First-principles data

Q: What does HSE06 give for Se_S defect in a free-standing 2H-MoS2 monolayer (remark: not checked against measurements)?
A: The neutral-defect formation energy with μ_Se from solid Se and μ_S from α-S is 0.31 eV.

Task: estimate the HSE06 result for vanadium on W's site beside a vacancy of Se in free-standing monolayer 2H-WSe2 (remark: a hybrid suits the metal reservoir poorly; not checked against measurements).
Answer: formation energy when neutral (from bcc V, bcc W and solid Se) 2.61 eV

Task: estimate the rev-vdW-DF2 result for Ge_S defect in a free-standing 2H-WS2 monolayer (remark: not checked against measurements).
Answer: formation energy when neutral (from diamond-structure Ge and α-S) 3.50 eV